First-principles data

Formula	Case	Theory	Remark	Result
glassy Hf<sub>2</sub>Si<sub>2</sub>O<sub>5</sub>N<sub>2</sub>	reaction Si-O + H2 → Si-H + H-O of one molecule with one Si-O bond, one site selected for a low TS, d(Si–O) = 1.64 Å, neighbors: 3 O + 1 N (attacked Si), 1 Si + 2 Hf (leaving O), angles to the bond at O = 90°, 138°	transition-state theory on r²SCAN+rVV10	not checked against measurements; a learned potential made the glass; other bonds change too; may be several orders of magnitude too high; the search is unsure in glasses with a metal; the attacked bond doesn't fully break; no tunnelling or back reaction	log10 of the rate constant in s⁻¹ (once the molecule is beside the bond, 25 °C) -11.9; log10 of the rate per bond in s⁻¹ (in equilibrium with the gas at 1 bar, 25 °C) -17.6
N diffusion away from the bulk at the Sc-terminated ScSi(010) surface	c shortest, b longest, most weakly held atom of an adsorbed N layer, 5.2 atoms per nm² (3 per cell), remainder left on the surface, deeper minimum (2.15–4.3 Å) to shallower minimum (≤ 2.15 Å), both lowest-energy sites	rev-vdW-DF2 + harmonic transition-state theory	not checked against measurements	log10 of the rate constant in s⁻¹ (200 °C) -0.5; log10 of the rate constant in s⁻¹ (300 °C) 1.8; log10 of the rate constant in s⁻¹ (400 °C) 3.4
F in-diffusion at Al/Ir-terminated IrAl(110)	5.9 at./nm² of adsorbed F (3 per simulation cell), surface-to-subsurface migration of the weakest-bound atom between its most stable sites, final depth up to 2.15 Å, others as surface spectators	RPBE + harmonic transition-state theory on rescaled rev-vdW-DF2 geometries and vibrations	not checked against measurements; a whole plane shifted sideways, so it may depend on the slab's size; the saddle leads to a state with another adatom moved	log10 of the rate constant in s⁻¹ (200 °C) -44.5; log10 of the rate constant in s⁻¹ (300 °C) -34.7; log10 of the rate constant in s⁻¹ (400 °C) -27.8
inward diffusion of B at the stepped Ir(211) surface	1.4 B atoms/nm², from its most stable site on the surface to that up to 2.15 Å deep	RPBE + harmonic transition-state theory on rescaled rev-vdW-DF2 geometries and vibrations	not checked against measurements; the saddle leads to a state with a displaced host atom	log10 of the rate constant in s⁻¹ (200 °C) -4.2; log10 of the rate constant in s⁻¹ (300 °C) -1.2; log10 of the rate constant in s⁻¹ (400 °C) 0.9
glassy Nb<sub>2</sub>O<sub>5</sub>	reaction Nb-O + CH3OH → Nb-OCH3 + H-O of one molecule with one Nb-O bond, one site picked for a low-lying product, d(Nb–O) = 1.8 Å, ∠Nb–O–Nb = 142°, attacked Nb bound to 5 O, leaving O to 2 Nb	transition-state theory on r²SCAN+rVV10	not checked against measurements; a learned potential made the glass; other bonds change too; the search is unsure in glasses with a metal; the attacked bond doesn't fully break; no tunnelling or back reaction	log10 of the rate constant in s⁻¹ (once the molecule is beside the bond, 400 °C) 7.0; log10 of the rate per bond in s⁻¹ (in equilibrium with the gas at 1 bar, 400 °C) 0.6; log10 of the rate constant in s⁻¹ (once the molecule is beside the bond, 900 °C) 9.7; log10 of the rate per bond in s⁻¹ (in equilibrium with the gas at 1 bar, 900 °C) 1.9
outward N diffusion at the Mo/Si-terminated (110) facet of tetragonal MoSi<sub>2</sub>	least strongly bound atom of the N adlayer (9.3 nm⁻², 5 per cell), from its lowest-energy site within 2.15 Å below the surface to its lowest-energy adsorption site, other adatoms remaining on the surface	RPBE + harmonic transition-state theory on rescaled rev-vdW-DF2 geometries and vibrations	not checked against measurements; the layer reconstructs the surface, and other reconstructions may be lower; a whole plane shifted sideways, so it may depend on the slab's size	log10 of the rate constant in s⁻¹ (200 °C) -5.6; log10 of the rate constant in s⁻¹ (300 °C) -2.3; log10 of the rate constant in s⁻¹ (400 °C) 0.0
glassy HfAl<sub>2</sub>O<sub>5</sub>	reaction Al-O + H2 → Al-H + H-O of one molecule with one Al-O bond, one bond selected for low product energy, r = 1.73 Å, CN(attacked Al) = 4 O, CN(leaving O) = 3 Al, angles to the bond at the leaving atom 116° and 125°	transition-state theory on r²SCAN+rVV10	not checked against measurements; a learned potential made the glass; may be several orders of magnitude too high; the search is unsure in glasses with a metal; the attacked bond doesn't fully break; no tunnelling or back reaction	log10 of the rate constant in s⁻¹ (once the molecule is beside the bond, 25 °C) -3.1; log10 of the rate per bond in s⁻¹ (in equilibrium with the gas at 1 bar, 25 °C) -18.8
diffusion of subsurface B toward the Mo(111) surface	1.9 B atoms/nm², from the most stable subsurface site within 2.15 Å of the surface to the most stable surface site	r²SCAN+rVV10 + harmonic transition-state theory on rescaled rev-vdW-DF2 geometries and vibrations	not checked against measurements; a host atom moved far off its site; a whole plane shifted sideways, so it may depend on the slab's size	log10 of the rate constant in s⁻¹ (200 °C) -4.4; log10 of the rate constant in s⁻¹ (300 °C) -1.4; log10 of the rate constant in s⁻¹ (400 °C) 0.6
outward O diffusion at the Al-terminated (110) facet of γ-TiAl	indices of the four-atom cell, the most weakly bound atom of an adsorbed layer of 10.2 O atoms/nm² (7 per cell), with the others left on the surface, from its most stable site up to 2.15 Å deep to that on the surface	r²SCAN+rVV10 + harmonic transition-state theory on rescaled rev-vdW-DF2 geometries and vibrations	not checked against measurements; the slab may have a lower magnetic state; metastable, as a structure with another adatom moved lies lower; a lower minimum on the inner side makes the barrier from there higher; the saddle leads to a state with another adatom moved	log10 of the rate constant in s⁻¹ (200 °C) 5.5; log10 of the rate constant in s⁻¹ (300 °C) 6.9; log10 of the rate constant in s⁻¹ (400 °C) 7.8
glassy GeSe	reaction Ge-Ge + H2S → Ge-SH + H-Ge of one molecule with one Ge-Ge bond, one scissile bond of 2.59 Å chosen for a low-energy transition state, 3 Se and 1 Ge around the attacked Ge, 2 Se and 2 Ge around the leaving Ge at 95°, 100° and 168° to the scissile bond	transition-state theory on r²SCAN+rVV10	not checked against measurements; a learned potential made the glass; other bonds change too; may be several orders of magnitude too high; a higher saddle may lie on the way; no tunnelling or back reaction	log10 of the rate constant in s⁻¹ (once the molecule is beside the bond, 25 °C) -3.8; log10 of the rate per bond in s⁻¹ (in equilibrium with the gas at 1 bar, 25 °C) -14.3
glassy Zn<sub>2</sub>SiO<sub>4</sub>	reaction Si-O + H2 → Si-H + H-O of one molecule with one Si-O bond, for a representative 1.6 Å bond between the Si under attack (bound to 4 O) and the leaving-group O (bound to 1 Si and 2 Zn, at 96° and 149° to the bond)	transition-state theory on r²SCAN+rVV10	not checked against measurements; a learned potential made the glass; other bonds change too; may be several orders of magnitude too high; the search is unsure in glasses with a metal; reducing the cations instead may be far more favourable; the attacked bond doesn't fully break; no tunnelling or back reaction	log10 of the rate constant in s⁻¹ (once the molecule is beside the bond, 25 °C) -15.3; log10 of the rate per bond in s⁻¹ (in equilibrium with the gas at 1 bar, 25 °C) -23.8
glassy Al<sub>3</sub>O<sub>3</sub>N	reaction Al-N + H2 → Al-H + H-N of one molecule with one Al-N bond, for one 1.92 Å bond picked to give a low-energy transition state, where N bonded to 4 Al (at 101°, 106° and 133° to the bond) is displaced from Al bonded to 1 O and 3 N	transition-state theory on r²SCAN+rVV10	not checked against measurements; a learned potential made the glass; other bonds change too; the search is unsure in glasses with a metal; no tunnelling or back reaction	log10 of the rate constant in s⁻¹ (once the molecule is beside the bond, 400 °C) 6.7; log10 of the rate per bond in s⁻¹ (in equilibrium with the gas at 1 bar, 400 °C) -5.2; log10 of the rate constant in s⁻¹ (once the molecule is beside the bond, 900 °C) 9.0; log10 of the rate per bond in s⁻¹ (in equilibrium with the gas at 1 bar, 900 °C) -0.2
outward diffusion of N at the Si-terminated ZrSi2(021) surface	axes c < a < b, the most weakly bound atom of an adsorbed layer of 9.8 N atoms/nm² (6 per cell), with the others left on the surface, from its most stable site 2.58 to 5.16 Å deep to that up to 2.58 Å deep	BEEF-vdW + harmonic transition-state theory on rescaled rev-vdW-DF2 geometries and vibrations	not checked against measurements; the layer reconstructs the surface, and other reconstructions may be lower	log10 of the rate constant in s⁻¹ (200 °C) 7.6; log10 of the rate constant in s⁻¹ (300 °C) 8.6; log10 of the rate constant in s⁻¹ (400 °C) 9.3
O diffusion toward the bulk at the Ni-terminated (100) face of δ-phase Ni<sub>2</sub>Si	b<a<c axes, the most weakly bound of 5 adsorbed O atoms per cell (9.6 atoms/nm²), the others staying on the surface, from the minimum-energy site at the surface to the minimum-energy site in the 0–2.15 Å depth range	r²SCAN+rVV10 + harmonic transition-state theory on rescaled rev-vdW-DF2 geometries and vibrations	not checked against measurements; metastable, as a structure with another adatom moved lies lower; magnetic, but relaxed without spin; the highest saddle may be that of a move along the surface; the saddle leads to a state with another adatom moved	log10 of the rate constant in s⁻¹ (200 °C) 7.0; log10 of the rate constant in s⁻¹ (300 °C) 8.1; log10 of the rate constant in s⁻¹ (400 °C) 8.8
C out-diffusion at the ferromagnetic Co(0001) surface	2.1 C atoms/nm², from the most stable subsurface site within 2.15 Å of the surface to the most stable surface site	RPBE + harmonic transition-state theory on rescaled rev-vdW-DF2 geometries and vibrations	the same calculation in rev-vdW-DF2 missed its lab check	log10 of the rate constant in s⁻¹ (200 °C) 2.8; log10 of the rate constant in s⁻¹ (300 °C) 4.6; log10 of the rate constant in s⁻¹ (400 °C) 5.9
amorphous SiO_x (x = 1.75) in a supercell of composition Si<sub>40</sub>O<sub>70</sub>	reaction Si-Si + NH3 → Si-NH2 + H-Si of one molecule with one Si-Si bond, one scissile bond of 2.37 Å chosen for a low-energy transition state, 3 O and 1 Si around the attacked Si, 3 O and 1 Si around the leaving Si at 107°, 110° and 112° to the scissile bond	transition-state theory on r²SCAN+rVV10	not checked against measurements; the glass is a bond-switching model; may be several orders of magnitude too high; no tunnelling or back reaction	log10 of the rate constant in s⁻¹ (once the molecule is beside the bond, 25 °C) -20.2; log10 of the rate per bond in s⁻¹ (in equilibrium with the gas at 1 bar, 25 °C) -20.2
inward migration of B at the (111) surface of ferromagnetic Ni	from the most stable adsorbed state of B to its most stable absorbed state at depth ≤ 2.15 Å, at 2.1 atoms/nm²	RPBE + harmonic transition-state theory on rescaled rev-vdW-DF2 geometries and vibrations	not checked against measurements	log10 of the rate constant in s⁻¹ (200 °C) 4.4; log10 of the rate constant in s⁻¹ (300 °C) 5.9; log10 of the rate constant in s⁻¹ (400 °C) 7.0
diffusion of subsurface N toward the Al/Ru-terminated RuAl(110) surface	adsorbed nitrogen at 5.3 atoms per nm² (4 per cell), only the most loosely bound atom below the surface, moving from its most favorable site between 2.15 and 4.3 Å deep to the most favorable one at most 2.15 Å deep	RPBE + harmonic transition-state theory on rescaled rev-vdW-DF2 geometries and vibrations	not checked against measurements	log10 of the rate constant in s⁻¹ (200 °C) -5.7; log10 of the rate constant in s⁻¹ (300 °C) -2.4; log10 of the rate constant in s⁻¹ (400 °C) -0.1
glassy HfSiO<sub>4</sub>	reaction Hf-O + CH3OH → Hf-OCH3 + H-O of one molecule with one Hf-O bond, single site chosen for low TS energy, bond length: 2 Å, attacked Hf coordination: 6 O, leaving O coordination: 1 Si + 1 Hf, bond angle at that O: 164°	transition-state theory on r²SCAN+rVV10	not checked against measurements; a learned potential made the glass; other bonds change too; may be several orders of magnitude too high; the search is unsure in glasses with a metal; includes the molecule's move from another atom, where it may react more easily; no tunnelling or back reaction	log10 of the rate constant in s⁻¹ (once the molecule is beside the bond, 25 °C) 8.9
porous organosilicate glass (SiCOH) with two methyl groups to three Si (modelled as Si27C18O45H54)	reaction Si-CH3 + CH3OH → Si-OCH3 + CH4 of one molecule with one Si-CH3 bond, at one 1.84 Å bond picked as typical, with the attacked Si bonded to 3 O and 1 C, and the leaving C to 3 H and 1 Si at angles of 111°, 111° and 111° to the bond	transition-state theory on r²SCAN+rVV10	not checked against measurements; the glass is a bond-switching model; may be several orders of magnitude too high; no tunnelling or back reaction	log10 of the rate constant in s⁻¹ (once the molecule is beside the bond, 25 °C) -22.2; log10 of the rate per bond in s⁻¹ (in equilibrium with the gas at 1 bar, 25 °C) -22.7
amorphous MgSiO3	reaction Mg-O + H2 → Mg-H + H-O of one molecule with one Mg-O bond, at one 2.03 Å bond picked as typical, with the attacked Mg bonded to 5 O, and the leaving O to 1 Si and 2 Mg at angles of 121° and 124° to the bond	transition-state theory on r²SCAN+rVV10	not checked against measurements; a learned potential made the glass; other bonds change too; the search is unsure in glasses with a metal; no tunnelling or back reaction	log10 of the rate constant in s⁻¹ (once the molecule is beside the bond, 400 °C) -1.8; log10 of the rate per bond in s⁻¹ (in equilibrium with the gas at 1 bar, 400 °C) -11.1; log10 of the rate constant in s⁻¹ (once the molecule is beside the bond, 900 °C) 4.2; log10 of the rate per bond in s⁻¹ (in equilibrium with the gas at 1 bar, 900 °C) -3.7
inward diffusion of O at the Si-terminated MnP-structured RhSi(011) surface	b<a<c axes, the most weakly bound of 4 adsorbed O atoms per cell (5.1 atoms/nm²), the others staying on the surface, from the minimum-energy site at the surface to the minimum-energy site in the 0–2.15 Å depth range	RPBE + harmonic transition-state theory on rescaled rev-vdW-DF2 geometries and vibrations	not checked against measurements; metastable, as a structure with a displaced host atom lies lower; the saddle leads to a state with a displaced host atom	log10 of the rate constant in s⁻¹ (200 °C) -6.2; log10 of the rate constant in s⁻¹ (300 °C) -2.9; log10 of the rate constant in s⁻¹ (400 °C) -0.5
F diffusion away from the bulk at the Si-terminated TaSi<sub>2</sub>(10-12) surface	least strongly bound atom of the F adlayer (9.8 nm⁻², 10 per cell), from its lowest-energy site within 2.15 Å below the surface to its lowest-energy adsorption site, other adatoms remaining on the surface	r²SCAN+rVV10 + harmonic transition-state theory on rescaled rev-vdW-DF2 geometries and vibrations	not checked against measurements; the layer reconstructs the surface, and other reconstructions may be lower; metastable, as a structure with a displaced host atom lies over 1 eV lower; the saddle leads to a state with another adatom moved	log10 of the rate constant in s⁻¹ (200 °C) 11.4; log10 of the rate constant in s⁻¹ (300 °C) 11.7; log10 of the rate constant in s⁻¹ (400 °C) 11.9
inward transport of atomic fluorine at the Mo<sub>3</sub>Si (110) facet terminated by silicon	10.3 at./nm² of adsorbed F (7 per simulation cell), surface-to-subsurface migration of the weakest-bound atom between its most stable sites, final depth up to 2.15 Å, others as surface spectators	BEEF-vdW + harmonic transition-state theory on rescaled rev-vdW-DF2 geometries and vibrations	not checked against measurements; metastable, as a structure with another adatom moved lies lower; the saddle leads to a state with another adatom moved	log10 of the rate constant in s⁻¹ (200 °C) -42.3; log10 of the rate constant in s⁻¹ (300 °C) -32.7; log10 of the rate constant in s⁻¹ (400 °C) -26.0
diffusion of subsurface F toward the Ti(0001) surface	1.9 F atoms/nm², from the most stable subsurface site within 2.15 Å of the surface to the most stable surface site	r²SCAN+rVV10 + harmonic transition-state theory on rescaled rev-vdW-DF2 geometries and vibrations	not checked against measurements; magnetic, but relaxed without spin	log10 of the rate constant in s⁻¹ (200 °C) 10.5; log10 of the rate constant in s⁻¹ (300 °C) 10.9; log10 of the rate constant in s⁻¹ (400 °C) 11.2
P diffusion toward the bulk at the Cu(100) surface	1.7 P·nm⁻², most stable surface site → most stable 2.15–4.3 Å subsurface site	BEEF-vdW + harmonic transition-state theory on rescaled rev-vdW-DF2 geometries and vibrations	not checked against measurements; the saddle leads to a state with a displaced host atom	log10 of the rate constant in s⁻¹ (200 °C) -17.8; log10 of the rate constant in s⁻¹ (300 °C) -12.5; log10 of the rate constant in s⁻¹ (400 °C) -8.8
amorphous LaAlO3	reaction La-O + CH3OH → La-OCH3 + H-O of one molecule with one La-O bond, at one 2.64 Å bond picked as typical, with the attacked La bonded to 7 O, and the leaving O to 2 Al and 1 La at angles of 92° and 113° to the bond	transition-state theory on r²SCAN+rVV10	not checked against measurements; a learned potential made the glass; other bonds change too; the search is unsure in glasses with a metal; rough, as the saddle's unstable mode wasn't resolved; the attacked bond doesn't fully break; no tunnelling or back reaction	log10 of the rate constant in s⁻¹ (once the molecule is beside the bond, 400 °C) 9.4; log10 of the rate per bond in s⁻¹ (in equilibrium with the gas at 1 bar, 400 °C) -14.5; log10 of the rate constant in s⁻¹ (once the molecule is beside the bond, 900 °C) 10.8; log10 of the rate per bond in s⁻¹ (in equilibrium with the gas at 1 bar, 900 °C) -7.2
diffusion of subsurface F toward the Pd(111) surface	1.7 F/nm², subsurface (2.15–4.3 Å) → surface, most stable sites	RPBE + harmonic transition-state theory on rescaled rev-vdW-DF2 geometries and vibrations	not checked against measurements; a host atom moved far off its site; the saddle leads to a state with a displaced host atom	log10 of the rate constant in s⁻¹ (200 °C) 8.7; log10 of the rate constant in s⁻¹ (300 °C) 9.3; log10 of the rate constant in s⁻¹ (400 °C) 9.8
glassy CaMgSi<sub>2</sub>O<sub>6</sub>	reaction Si-O + NH3 → Si-NH2 + H-O of one molecule with one Si-O bond, for a representative 1.68 Å bond between the Si under attack (bound to 4 O) and the leaving-group O (bound to 2 Si and 1 Mg, at 96° and 126° to the bond)	transition-state theory on r²SCAN+rVV10	not checked against measurements; a learned potential made the glass; other bonds change too; may be several orders of magnitude too high; the search is unsure in glasses with a metal; includes the molecule's move from another atom, where it may react more easily; rough, as the saddle's unstable mode wasn't resolved; no tunnelling or back reaction	log10 of the rate constant in s⁻¹ (once the molecule is beside the bond, 25 °C) -1.5
C diffusion away from the bulk at the Al-terminated Al<sub>3</sub>Ti(110) surface	1.4 C/nm², most stable site at 2.15–5 Å depth → most stable site at depth ≤ 2.15 Å	RPBE + harmonic transition-state theory on rescaled rev-vdW-DF2 geometries and vibrations	not checked against measurements; a whole plane shifted sideways, so it may depend on the slab's size	log10 of the rate constant in s⁻¹ (200 °C) -5.8; log10 of the rate constant in s⁻¹ (300 °C) -2.5; log10 of the rate constant in s⁻¹ (400 °C) -0.1
hydrogenated amorphous silicon carbide (SiC:H) with 42% H (modelled as Si40C44H60)	reaction Si-CH3 + H2S → Si-SH + CH4 of one molecule with one Si-CH3 bond, at one 1.88 Å bond picked as typical, with the attacked Si bonded to 4 C, and the leaving C to 3 H and 1 Si at angles of 106°, 108° and 120° to the bond	transition-state theory on r²SCAN+rVV10	not checked against measurements; the glass is a bond-switching model; may be several orders of magnitude too high; no tunnelling or back reaction	log10 of the rate constant in s⁻¹ (once the molecule is beside the bond, 25 °C) -15.1; log10 of the rate per bond in s⁻¹ (in equilibrium with the gas at 1 bar, 25 °C) -32.9
B diffusion toward the bulk at the W(110) surface	1.8 B nm⁻², initial state: lowest-energy site ≤ 2.15 Å deep, final state: lowest-energy site 2.15–4.3 Å deep	rev-vdW-DF2 + harmonic transition-state theory	not checked against measurements	log10 of the rate constant in s⁻¹ (200 °C) -14.5; log10 of the rate constant in s⁻¹ (300 °C) -9.7; log10 of the rate constant in s⁻¹ (400 °C) -6.3